Calculated properties

Compound, System, Method, Remark, Surface reaction barrier starting from the adsorbed state [eV], ΔE‡ relative to the separated reactants [eV]
a-HfO₂ slab with 6.7 surface OH per nm², "reaction C6H6N* + H2O → aniline + OH* at a full inhibitor layer of aniline (bound by aniline + OH* → C6H6N* + H2O; 4.2 per nm²), 1.19 nm² surface unit cell", optB88-vdW//r2SCAN+rVV10, r2SCAN+rVV10 missed its lab check on layers' densities and losses; a higher saddle may lie on the way; one patch of a glass that a learned potential made, 0.61, -0.34